At the rev-vdW-DF2 level, CH3 adsorbed on Rh(111) shows a shortest bond from adsorbate C to surface Rh of 2.25 Å and a C-H bond length within the adsorbate of 1.12 Å.
At the scalar-relativistic CCSD(T) level, the H + Ru system (two neutral atoms in free space) (lowest potential curve found, separated-atom asymptote set to zero) (remark: not checked against measurements) shows an interaction energy (1.2 Å apart) of -0.769 eV and an interaction energy (1.3 Å apart) of -1.866 eV.
According to ωB97M-V//ωB97X-D3(BJ), the gas-phase ion-pair formation e⁻ + MoOCl(OEt) → MoO(OEt)⁺ + Cl⁻ + e⁻ (remark: not checked against measurements) has a thermochemical threshold energy at 0 K of 8.29 eV.
At the r2SCAN-D4//ωB97X-D3(BJ) level, the gas-phase adduct of RhCl(PF3)2 with Si2H6 preceding oxidative addition to form Rh(SiH3)2Cl(PF3)2 (2S+1 = 1) (remark: not checked against measurements) shows an enthalpy at 298 K relative to the separated reactants of -95.9 kJ/mol.
At the r2SCAN+rVV10//PBE0-D3(BJ) level, the gas-phase reaction Zn(C2H5)Cl → ZnHCl + C2H4 (remark: the same calculation in ωB97M-V missed its lab check on main-group barriers) shows an activation enthalpy at 298 K (one step) of 202.9 kJ/mol.
At the ωB97M-V//ωB97X-D3(BJ) level, gaseous SnMe2(CF3) (name: dimethyl(trifluoromethyl)tin) shows a Sn 5p share of the extra electron's orbital in the relaxed anion of 52 %, a Sn 5s share of the extra electron's orbital in the relaxed anion of 24 %, a C 2p share of the extra electron's orbital in the relaxed anion of 14 %, a H 1s share of the extra electron's orbital in the relaxed anion of 4 % and a root-mean-square radius of the extra electron's orbital in the relaxed anion of 2.0 Å.
At the r2SCAN+rVV10 level, the reaction Si-O + H2O → Si-OH + H-O of one molecule with one Si-O bond in CaMgSi2O6 (amorphous) (breaking one 1.91 Å bond picked to give a low-energy product, where the target Si has 5 bonds to O and the outgoing O has 2 to Si and 1 to Mg, the breaking one meeting the others at 93° and 138°) (remark: barely checked against measurements; a learned potential made the glass; other bonds change too; probably about 0.2 eV too low, to judge by coupled cluster on molecules; the search is unsure in glasses with a metal; the highest of 2 saddles; includes the molecule's move from another atom, where it may react more easily) shows an activation barrier (from the molecule's lowest state beside the bond) of 1.00 eV.
According to PBE0-D3(BJ), the gas-phase reaction WF2(OH)4 → WF2(OH)3 + OH has a W-O distance to the leaving ligand in the reactant of 1.906 Å, a total Wiberg-Mayer bond order to the leaving ligand of 0.88, a relaxed force constant of the bond that breaks of 294 N/m, a Bader charge on the leaving ligand in the reactant of -0.54 e and an electronic dissociation energy to unrelaxed fragments of 462 kJ/mol.